Computed values

Crystal & System & Method & Remark & Electromechanical coupling kt² [%] \\
\hline
wurtzite Al0.67Sc0.33N with Si on 8.33% of the cation sites and C on 8.33% of the anion sites & stress-free, one quasi-random Al28Sc16Si4C4N44 cell & HSE & the same calculation in r2SCAN+rVV10 missed its lab check & 22.8 \\